Simulation summary

## MoCoP2 (space group P63/mmc)
r2SCAN results
real part of the dielectric constant at a wavelength of 633 nm: 5.1
imaginary part of the dielectric function at 633 nm: 20

## MoCoRu2 (space group P4/mmm)
r2SCAN results
real part of the dielectric constant at a wavelength of 633 nm: -12
imaginary part of the dielectric function at 633 nm: 52

## La4InSnN (space group Cmcm)
r2SCAN results
real part of the dielectric constant at a wavelength of 633 nm: 2.1
imaginary part of the dielectric function at 633 nm: 13

## SrIr2Ga5 (space group Immm)
r2SCAN results
real part of the dielectric constant at a wavelength of 633 nm: -1.5
imaginary part of the dielectric function at 633 nm: 17